Relaxed structures from a DFT study of the Zn vacancy at the threading mixed (a+c) dislocation in ZnO (P63mc)

They can include metastable forms and reference structures, such as a clean host or a free molecule. Learned potentials proposed many of the starting structures, and made any amorphous part.

The defect in the dipole's cell (O336Zn335, charge -2), relaxed in r2SCAN:
671
Lattice="19.4025 -19.5811 2.2742 19.1206 19.5811 -3.3933 0 0 10.4225" pbc="T T T"
O 17.108 12.095 -2.006
O 23.557 12.127 -1.97
O 15.609 14.972 -1.979
O 21.907 9.299 -1.941
O 20.351 12.103 -1.915
O 18.892 14.913 -1.825
O 22.13 14.93 -1.806
Zn 28.361 7.51 -1.724
Zn 13.817 10.274 -1.649
Zn 26.737 10.257 -1.593
O 17.647 17.716 -1.638
O 20.859 17.718 -1.609
Zn 15.417 7.347 -1.496
Zn 15.462 13.067 -1.467
Zn 25.185 7.471 -1.41
Zn 17.028 10.206 -1.414
Zn 23.531 10.256 -1.367
Zn 25.184 13.063 -1.384
Zn 26.928 4.714 -1.313
Zn 18.71 7.416 -1.292
Zn 21.976 7.454 -1.259
Zn 20.29 10.228 -1.312
Zn 18.714 13.019 -1.295
Zn 21.962 13.042 -1.268
Zn 17.237 15.826 -1.199
Zn 32.442 1.272 -1.095
Zn 28.887 2.085 -1.05
Zn 20.539 4.666 -1.083
Zn 23.765 4.681 -1.124
Zn 20.504 15.83 -1.126
Zn 35.672 0.917 -1.043
Zn 25.764 1.914 -0.904
Zn 19.244 18.627 -0.914
Zn 19.372 1.909 -0.801
Zn 22.577 1.903 -0.817
O 32.984 4.918 -0.792
Zn 27.69 -0.839 -0.576
Zn 34.527 3.762 -0.6
Zn 21.347 -0.884 -0.47
Zn 24.545 -0.888 -0.509
O 8.443 1.942 -0.499
O 11.649 1.887 -0.509
O 7.202 4.704 -0.276
Zn 26.591 -3.662 -0.151
Zn 13.009 0.562 -0.19
O 31.715 -4.447 -0.149
O 10.541 4.621 -0.105
O 9.017 7.471 -0.068
Zn 29.874 -3.603 -0.007
Zn 3.621 0.92 0.026
Zn 6.83 0.937 0.024
Zn 10.02 0.882 0.02
Zn 31.522 4.004 0.045
O 29.795 4.864 -0.047
O 10.69 10.308 0.07
Zn 28.375 -6.448 0.188
Zn 17.044 -3.733 0.165
Zn 5.557 3.736 0.249
O 12.301 7.377 0.187
O 28.285 7.558 0.233
Zn 8.817 3.718 0.323
O 13.871 10.29 0.347
O 13.955 4.402 0.376
Zn 7.345 6.542 0.447
O 26.666 10.309 0.376
Zn 31.621 -6.346 0.468
Zn 12.12 3.575 0.538
O 15.477 7.353 0.504
O 15.512 13.099 0.523
O 12.341 -4.716 0.649
O 33.838 -1.766 0.602
O 26.92 4.696 0.645
Zn 10.585 6.469 0.622
O 25.144 7.484 0.558
O 17.064 10.222 0.576
O 23.498 10.283 0.607
O 25.124 13.122 0.59
Zn 15.588 -6.572 0.686
Zn 29.978 6.641 0.67
O 18.734 7.402 0.696
O 21.972 7.444 0.718
O 20.293 10.24 0.669
O 18.727 13.051 0.689
O 21.939 13.081 0.71
O 10.737 -7.467 0.81
Zn 33.328 -3.662 0.84
O 17.261 4.55 0.799
Zn 12.227 9.28 0.81
Zn 28.347 9.397 0.84
O 17.267 15.881 0.792
O 35.723 0.991 0.941
O 32.575 1.267 0.873
O 28.96 2.01 0.907
O 20.555 4.623 0.903
O 23.776 4.648 0.85
O 20.494 15.881 0.859
Zn 13.825 6.327 0.957
Zn 13.8 12.195 0.967
Zn 14.049 -3.938 1.055
O 30.612 -0.61 1.12
O 25.79 1.855 1.074
Zn 26.813 6.586 1.099
Zn 15.404 9.263 1.086
O 19.235 18.688 1.065
O 7.589 -7.458 1.204
Zn 12.421 -6.588 1.226
O 9.294 -4.674 1.23
O 16.174 1.727 1.21
O 19.387 1.835 1.186
O 22.594 1.849 1.167
Zn 25.143 9.343 1.152
Zn 17.07 12.102 1.215
Zn 15.556 14.95 1.237
Zn 28.663 3.928 1.267
Zn 17.089 6.474 1.274
Zn 23.617 6.538 1.349
Zn 18.668 9.296 1.268
Zn 21.926 9.323 1.295
Zn 20.339 12.104 1.316
Zn 23.571 12.128 1.269
Zn 10.809 -9.334 1.398
O 27.679 -0.896 1.379
Zn 35.465 -0.923 1.351
Zn 15.591 3.633 1.381
O 34.526 3.844 1.367
Zn 20.371 6.525 1.396
Zn 18.864 14.893 1.399
Zn 22.114 14.909 1.426
O 6.195 -4.629 1.489
O 11.336 -1.938 1.539
O 21.357 -0.956 1.514
O 24.555 -0.955 1.472
Zn 32.491 -0.659 1.492
Zn 25.432 3.749 1.486
O 14.939 -1.35 1.584
O 18.138 -1.009 1.581
Zn 18.923 3.733 1.577
Zn 22.201 3.742 1.6
Zn 17.62 17.677 1.591
Zn 20.833 17.685 1.618
Zn 9.248 -6.566 1.721
O 8.161 -1.813 1.677
Zn 30.742 1.576 1.685
Zn 34.152 1.962 1.723
Zn 10.945 -3.83 1.78
O 23.371 -3.752 1.8
O 26.647 -3.736 1.844
O 4.953 -1.828 1.762
O 12.968 0.592 1.765
Zn 27.49 1.036 1.759
O 20.151 -3.75 1.879
Zn 21.017 0.953 1.917
Zn 24.238 0.958 1.871
O 20.11 -14.893 2.001
O 23.331 -14.885 1.954
O 21.907 -6.544 2.046
O 25.152 -6.531 2.024
O 29.987 -3.682 1.988
Zn 29.368 -1.725 2.049
Zn 17.835 0.916 1.951
O 3.648 0.965 2.009
O 6.86 0.99 2.004
O 10.039 0.959 1.993
O 31.363 3.633 1.955
O 16.957 -14.832 2.132
O 21.878 -12.116 2.105
O 25.13 -12.097 2.093
O 23.561 -9.323 2.11
O 16.978 -3.863 2.126
Zn 7.816 -3.707 2.108
Zn 14.853 0.647 2.134
O 20.332 -9.34 2.205
O 26.826 -9.298 2.162
O 18.702 -6.574 2.233
O 28.424 -6.466 2.174
Zn 4.619 -3.717 2.244
Zn 22.985 -1.847 2.226
Zn 26.191 -1.82 2.22
O 5.585 3.784 2.235
Zn 19.799 -18.686 2.316
O 18.669 -12.095 2.253
Zn 19.786 -1.849 2.294
O 8.86 3.783 2.314
Zn 33.005 4.683 2.291
Zn 16.601 -1.955 2.396
Zn 13.065 -1.465 2.365
Zn 9.825 -0.97 2.366
Zn 6.573 -0.916 2.443
O 7.37 6.578 2.431
Zn 21.727 -15.877 2.529
O 15.499 -12.006 2.52
O 17.12 -9.299 2.461
O 31.684 -6.353 2.469
Zn 21.787 -4.641 2.543
Zn 25.02 -4.615 2.513
Zn 3.341 -0.932 2.478
O 12.202 3.677 2.542
Zn 18.527 -15.896 2.606
O 29.929 6.425 2.624
O 10.627 6.501 2.611
Zn 20.288 -13.084 2.749
Zn 23.509 -13.057 2.677
Zn 25.192 -10.231 2.746
Zn 23.545 -7.437 2.69
Zn 26.786 -7.393 2.738
O 15.493 -6.519 2.651
Zn 18.645 -4.681 2.722
Zn 28.328 -4.511 2.665
Zn 11.725 1.742 2.709
Zn 2.031 1.857 2.717
Zn 5.252 1.886 2.709
Zn 8.474 1.876 2.732
Zn 21.968 -10.269 2.771
Zn 20.351 -7.473 2.799
O 33.412 -3.592 2.845
O 12.272 9.273 2.806
O 28.283 9.287 2.803
Zn 17.097 -13.059 2.947
Zn 18.761 -10.267 2.94
Zn 28.432 -10.226 2.852
O 13.916 -9.27 2.889
Zn 30.03 -7.354 2.93
O 13.847 -3.646 2.904
Zn 7.211 4.676 2.948
O 12.265 -11.987 3.047
Zn 31.586 -4.408 3.035
O 13.881 6.321 2.961
O 13.864 12.173 2.965
Zn 17.168 -7.453 3.087
Zn 10.521 4.58 3.104
O 26.74 6.511 3.064
O 15.449 9.236 3.082
O 25.099 9.305 3.121
O 12.329 -6.48 3.194
Zn 15.511 -4.638 3.208
O 28.554 3.756 3.204
Zn 8.991 7.472 3.15
O 17.107 12.097 3.206
O 23.56 12.123 3.242
O 15.607 14.979 3.236
Zn 15.593 -10.22 3.282
O 35.469 -0.852 3.328
O 17.124 6.432 3.264
O 23.574 6.483 3.323
O 18.687 9.274 3.252
O 21.912 9.298 3.271
Zn 10.649 10.328 3.287
O 20.352 12.104 3.297
Zn 13.98 -12.897 3.354
O 10.715 -9.241 3.363
O 32.457 -0.606 3.444
O 15.655 3.555 3.388
O 20.365 6.481 3.377
Zn 12.237 7.372 3.394
Zn 28.454 7.413 3.439
O 18.891 14.916 3.387
O 22.131 14.928 3.405
O 25.362 3.671 3.459
Zn 30.459 4.573 3.538
Zn 14.004 -7.445 3.552
O 30.592 1.25 3.645
O 18.93 3.667 3.568
O 22.166 3.676 3.582
Zn 13.844 4.403 3.555
Zn 26.765 10.222 3.616
Zn 13.818 10.281 3.559
O 17.652 17.727 3.576
O 20.862 17.719 3.602
Zn 12.397 -10.186 3.743
O 9.157 -6.479 3.688
O 10.803 -3.685 3.746
O 27.37 0.935 3.749
O 34.14 2.078 3.708
Zn 15.42 7.349 3.715
Zn 15.46 13.074 3.743
Zn 33.824 -1.859 3.843
Zn 27.016 4.723 3.841
Zn 25.219 7.466 3.812
Zn 17.029 10.208 3.797
Zn 23.542 10.251 3.843
Zn 25.194 13.05 3.826
Zn 12.51 -4.658 3.898
O 17.793 0.844 3.929
O 20.966 0.878 3.898
O 24.16 0.881 3.853
Zn 18.716 7.415 3.919
Zn 20.295 10.227 3.899
Zn 18.714 13.021 3.916
Zn 21.966 13.04 3.943
O 29.19 -1.86 3.975
Zn 17.232 4.605 4.006
Zn 21.99 7.45 3.951
Zn 17.234 15.836 4.008
Zn 10.838 -7.429 4.058
O 7.729 -3.622 4.081
O 14.774 0.596 4.095
Zn 20.555 4.666 4.127
Zn 23.811 4.677 4.083
Zn 20.505 15.83 4.085
O 4.571 -3.655 4.222
O 22.928 -1.916 4.205
O 26.119 -1.906 4.196
Zn 35.67 0.934 4.163
Zn 32.464 1.289 4.225
Zn 28.943 2.088 4.161
O 32.708 4.848 4.199
O 19.828 -18.635 4.299
O 19.731 -1.923 4.272
O 12.975 -1.317 4.33
Zn 30.663 -0.64 4.294
Zn 25.785 1.932 4.313
Zn 19.25 18.63 4.298
O 16.598 -2.083 4.373
O 9.736 -0.875 4.354
O 6.509 -0.841 4.425
Zn 16.163 1.862 4.42
Zn 19.376 1.91 4.412
Zn 22.583 1.91 4.397
O 21.744 -15.828 4.511
Zn 7.637 -7.451 4.454
Zn 9.328 -4.704 4.478
O 21.732 -4.681 4.518
O 24.996 -4.656 4.497
O 3.305 -0.871 4.459
O 18.536 -15.829 4.586
Zn 34.307 3.842 4.607
O 20.283 -13.038 4.727
O 23.519 -13.019 4.657
O 21.954 -10.245 4.747
O 25.204 -10.212 4.727
O 23.528 -7.443 4.668
O 26.812 -7.396 4.725
Zn 6.192 -4.652 4.73
O 18.552 -4.739 4.69
O 28.374 -4.544 4.659
Zn 21.347 -0.881 4.743
Zn 24.539 -0.872 4.706
Zn 27.708 -0.802 4.653
O 1.998 1.91 4.697
O 5.218 1.939 4.69
O 8.442 1.942 4.712
O 11.65 1.886 4.702
O 28.464 -10.216 4.842
O 20.299 -7.478 4.77
Zn 11.256 -2.062 4.781
Zn 14.907 -1.281 4.819
Zn 18.127 -0.901 4.805
O 17.073 -12.999 4.92
O 18.723 -10.243 4.911
O 30.089 -7.372 4.928
Zn 8.124 -1.867 4.907
O 7.196 4.701 4.936
Zn 18.221 -17.728 5.033
Zn 23.369 -3.677 5.022
Zn 26.642 -3.645 5.04
Zn 4.923 -1.864 4.992
Zn 13.011 0.562 5.022
O 17.084 -7.488 5.054
O 31.729 -4.439 5.057
Zn 20.162 -3.671 5.112
O 10.539 4.618 5.106
O 9.013 7.464 5.144
Zn 20.148 -14.934 5.247
Zn 23.356 -14.913 5.188
O 15.516 -10.239 5.247
O 15.361 -4.755 5.16
Zn 3.616 0.925 5.237
Zn 6.829 0.939 5.235
Zn 10.02 0.883 5.231
O 13.887 -12.953 5.296
Zn 21.908 -12.121 5.343
Zn 25.135 -12.094 5.32
Zn 23.574 -9.293 5.342
Zn 21.924 -6.488 5.28
Zn 25.152 -6.468 5.255
Zn 30.003 -3.375 5.297
O 10.689 10.292 5.283
Zn 17.012 -14.898 5.427
Zn 20.369 -9.321 5.446
Zn 26.817 -9.26 5.381
Zn 28.414 -6.38 5.375
Zn 17.045 -3.734 5.376
O 30.031 4.712 5.423
O 12.301 7.37 5.398
O 28.277 7.53 5.4
Zn 18.719 -12.12 5.489
O 13.901 -7.492 5.516
Zn 18.745 -6.529 5.479
Zn 5.547 3.738 5.46
Zn 8.813 3.718 5.534
O 13.955 4.399 5.587
O 13.876 10.275 5.556
O 26.672 10.299 5.582
O 12.314 -10.239 5.705
Zn 17.183 -9.336 5.716
Zn 31.621 -6.326 5.679
Zn 12.119 3.574 5.748
Zn 7.339 6.54 5.657
O 15.479 7.347 5.715
O 15.517 13.089 5.734
Zn 15.557 -12.122 5.826
O 33.865 -1.748 5.829
O 26.882 4.701 5.808
Zn 10.583 6.466 5.832
Zn 29.966 6.563 5.776
O 25.153 7.48 5.781
O 17.067 10.217 5.786
O 23.5 10.281 5.817
O 25.127 13.117 5.799
Zn 15.588 -6.577 5.898
O 12.339 -4.726 5.859
O 18.737 7.398 5.907
O 21.975 7.441 5.928
O 20.296 10.238 5.88
O 18.731 13.048 5.9
O 21.942 13.079 5.921
O 10.739 -7.487 6.022
Zn 33.318 -3.631 6.048
O 17.263 4.547 6.009
Zn 12.229 9.272 6.02
Zn 28.349 9.357 6.027
O 17.27 15.877 6
Zn 14.002 -9.352 6.126
O 30.781 -1.487 6.057
O 29.033 1.918 6.126
O 20.558 4.62 6.113
O 23.783 4.637 6.059
O 20.496 15.879 6.069
O 35.696 1.014 6.152
O 32.448 1.233 6.209
Zn 13.826 6.323 6.167
Zn 13.811 12.177 6.176
Zn 12.431 -12.11 6.313
Zn 14.047 -3.951 6.265
O 25.83 1.843 6.295
Zn 28.569 3.839 6.303
Zn 26.828 6.578 6.316
Zn 15.409 9.255 6.297
O 19.233 18.683 6.277
O 7.598 -7.482 6.419
Zn 12.42 -6.598 6.439
O 9.295 -4.683 6.441
O 16.176 1.726 6.422
O 19.393 1.833 6.398
O 22.608 1.843 6.38
Zn 25.147 9.342 6.36
Zn 17.076 12.097 6.424
Zn 15.563 14.941 6.44
Zn 17.092 6.471 6.485
Zn 23.619 6.529 6.549
Zn 18.672 9.293 6.478
Zn 21.929 9.32 6.504
Zn 20.342 12.101 6.526
Zn 23.574 12.126 6.479
Zn 10.825 -9.354 6.621
O 27.783 -0.938 6.638
Zn 35.469 -0.907 6.566
Zn 15.593 3.631 6.591
O 34.367 3.901 6.578
Zn 20.374 6.522 6.606
Zn 18.867 14.89 6.608
Zn 22.116 14.907 6.636
O 6.199 -4.638 6.702
O 21.364 -0.959 6.726
O 24.577 -0.957 6.686
Zn 32.396 -0.707 6.71
Zn 25.438 3.74 6.711
O 11.337 -1.943 6.751
O 14.943 -1.347 6.796
O 18.142 -1.01 6.793
Zn 18.926 3.73 6.787
Zn 22.205 3.738 6.808
Zn 17.618 17.671 6.799
Zn 20.833 17.682 6.83
Zn 9.252 -6.577 6.931
O 8.163 -1.818 6.888
Zn 34.123 1.978 6.898
O 18.188 -17.669 7.012
Zn 10.945 -3.835 6.991
O 23.365 -3.752 7.007
O 26.632 -3.758 7.037
O 4.955 -1.831 6.974
O 12.968 0.59 6.976
Zn 27.531 1.011 6.996
Zn 30.788 1.995 7.014
O 20.146 -3.754 7.09
Zn 21.025 0.951 7.129
Zn 24.259 0.96 7.082
O 20.07 -14.898 7.222
O 23.315 -14.888 7.167
O 25.143 -6.539 7.236
Zn 17.839 0.915 7.162
O 3.644 0.966 7.221
O 6.859 0.988 7.216
O 10.038 0.956 7.204
O 21.862 -12.121 7.318
O 25.119 -12.107 7.302
O 23.551 -9.33 7.32
O 21.9 -6.547 7.257
O 16.977 -3.864 7.337
O 29.955 -3.824 7.315
Zn 7.819 -3.712 7.319
Zn 14.854 0.648 7.346
O 16.867 -14.847 7.39
O 20.318 -9.346 7.418
O 26.815 -9.323 7.366
O 18.691 -6.584 7.446
O 28.407 -6.537 7.36
Zn 22.997 -1.845 7.438
Zn 26.214 -1.833 7.401
Zn 29.411 -1.832 7.384
O 5.577 3.783 7.446
Zn 19.792 -18.679 7.526
O 18.638 -12.102 7.46
Zn 4.623 -3.722 7.454
Zn 19.791 -1.851 7.505
O 8.857 3.781 7.525
Zn 16.604 -1.956 7.607
Zn 13.068 -1.469 7.576
Zn 9.827 -0.973 7.577
Zn 32.832 4.661 7.596
O 7.365 6.574 7.641
Zn 21.702 -15.873 7.741
O 17.093 -9.324 7.683
O 31.694 -6.392 7.681
Zn 25.005 -4.62 7.724
Zn 3.345 -0.933 7.69
Zn 6.575 -0.918 7.654
Zn 18.467 -15.892 7.829
O 15.413 -12.074 7.788
Zn 21.783 -4.642 7.752
Zn 28.263 -4.606 7.845
O 12.2 3.676 7.753
O 10.626 6.498 7.822
O 29.811 6.61 7.765
Zn 23.496 -13.06 7.888
Zn 23.535 -7.443 7.9
Zn 26.766 -7.425 7.945
O 15.49 -6.52 7.862
Zn 18.641 -4.688 7.933
Zn 11.725 1.74 7.921
Zn 2.026 1.857 7.928
Zn 5.25 1.884 7.92
Zn 8.474 1.874 7.943
Zn 20.266 -13.084 7.959
Zn 21.957 -10.272 7.983
Zn 25.18 -10.243 7.956
Zn 20.345 -7.478 8.011
O 31.347 3.574 8.033
O 12.272 9.27 8.017
O 28.251 9.341 7.999
Zn 28.427 -10.233 8.062
O 13.903 -9.266 8.09
Zn 30.028 -7.366 8.135
O 13.845 -3.647 8.111
O 33.412 -3.611 8.059
Zn 17.066 -13.061 8.167
Zn 18.748 -10.275 8.155
Zn 31.599 -4.446 8.245
Zn 7.206 4.672 8.158
O 13.879 6.32 8.172
O 13.864 12.168 8.178
O 12.26 -11.974 8.268
Zn 17.156 -7.471 8.298
O 28.305 3.642 8.284
Zn 10.518 4.577 8.315
O 26.717 6.501 8.292
O 15.448 9.235 8.294
O 25.089 9.312 8.332
O 12.326 -6.48 8.406
Zn 15.511 -4.638 8.419
Zn 29.901 4.796 8.403
Zn 8.988 7.464 8.361
Zn 13.857 -13.098 8.549
Zn 15.551 -10.265 8.482
O 35.458 -0.863 8.545
O 17.12 6.431 8.475
O 23.551 6.481 8.526
O 18.684 9.274 8.463
Zn 10.647 10.317 8.494
O 10.715 -9.244 8.583
O 15.65 3.554 8.598
O 20.356 6.479 8.587
Zn 12.235 7.369 8.606
O 32.39 -0.657 8.66
O 25.299 3.653 8.682
Zn 14.002 -7.449 8.764
O 30.494 1.163 8.833
O 18.919 3.664 8.778
O 22.139 3.665 8.79
Zn 13.841 4.401 8.766
O 9.155 -6.479 8.897
O 34.162 2.068 8.877
Zn 12.4 -10.191 8.965
O 10.802 -3.686 8.956
Zn 33.808 -1.869 9.025
O 27.334 0.886 8.964
Zn 12.51 -4.658 9.109
O 17.789 0.843 9.139
O 20.958 0.872 9.108
O 24.142 0.86 9.06
Zn 17.225 4.605 9.218
Zn 10.834 -7.432 9.268
O 7.729 -3.623 9.291
O 29.264 -1.952 9.344
O 14.772 0.596 9.307
O 4.573 -3.658 9.432
O 22.923 -1.924 9.415
O 26.112 -1.941 9.378
O 19.816 -18.628 9.511
O 19.728 -1.925 9.483
O 12.974 -1.318 9.541
O 16.598 -2.083 9.584
O 9.735 -0.876 9.565
O 6.509 -0.842 9.636
Zn 30.644 -0.624 9.614
Zn 16.161 1.862 9.631
O 21.725 -15.827 9.722
Zn 7.64 -7.462 9.66
Zn 9.328 -4.706 9.689
O 21.719 -4.688 9.728
O 24.965 -4.674 9.708
O 3.305 -0.874 9.67
O 18.491 -15.826 9.805
O 28.264 -4.639 9.847
O 20.268 -13.039 9.934
O 23.509 -13.024 9.867
O 25.191 -10.227 9.937
O 23.515 -7.455 9.878
O 26.784 -7.432 9.934
Zn 6.194 -4.657 9.939
O 18.547 -4.742 9.9
O 2.003 1.907 9.908
O 5.22 1.939 9.901
O 21.945 -10.252 9.957
O 20.293 -7.484 9.98
Zn 11.255 -2.064 9.992
Zn 14.907 -1.28 10.028
Zn 18.127 -0.901 10.015
O 17.055 -13 10.133
O 18.716 -10.251 10.125
O 28.459 -10.224 10.053
O 30.077 -7.378 10.142
Zn 8.124 -1.869 10.118
Zn 23.351 -3.682 10.237
Zn 4.925 -1.868 10.203
Zn 18.209 -17.729 10.253
O 17.079 -7.492 10.265
Zn 20.155 -3.672 10.323
Zn 20.118 -14.935 10.449
Zn 23.344 -14.918 10.396
O 15.496 -10.24 10.448
O 15.358 -4.75 10.372
O 13.825 -13.015 10.525
Zn 25.126 -12.106 10.533
Zn 21.916 -6.493 10.492
Zn 25.137 -6.484 10.464
Zn 16.924 -14.909 10.585
Zn 21.895 -12.128 10.552
Zn 23.565 -9.303 10.554
Zn 26.804 -9.288 10.598
Zn 18.702 -12.129 10.706
Zn 20.361 -9.327 10.657
O 13.9 -7.486 10.729
Zn 18.74 -6.532 10.688
O 12.313 -10.217 10.929
Zn 17.168 -9.346 10.916
Zn 15.506 -12.135 10.977
Zn 14.006 -9.342 11.346
Zn 12.388 -12.089 11.505
O 18.194 -17.675 12.23
